DFT results

Ge$_2$PbSi in P2, #3 by PET-OMat-S (machine-learned potential) (remark: without LO-TO splitting) => top zone-centre optical mode 256 cm-1
Au$_2$CuSn in P3m1, #156, pressurized to 8 GPa by GGA-PBE => density of states N(E) averaged over approximately E$_F$ ± 0.4 eV 0.341 states/eV per atom